Calculations on monoclinic ZrTaCo$_2$ intermetallic (space group #11) with PBEsol yield a magnetic moment of 0.00 μB per atom.